Crystal & Method & Distance to the nearest Fe atom (at its lowest site) [Å] & Height above the clean surface's outermost atom (at its lowest site) [Å] & Bader charge (at its lowest site) [e] & Magnitude of its Hirshfeld spin moment (at its lowest site) [μB] \\
\hline
single Os atom adsorbed on Fe(100) & RPBE & 2.43 & 1.42 & -0.73 & 1.25 \\